r²SCAN predicts that Cl_Si at the (112)[1-10] STGB in C11b MoSi₂ (solute coverage of 2.44 nm⁻²) has a shortest Cl-Si distance of 2.19 Å, a shortest Cl-Mo distance of 2.45 Å, a Bader charge of the Cl solute of -0.88 e and an expansion normal to the boundary, relative to the clean one of 0.04 Å.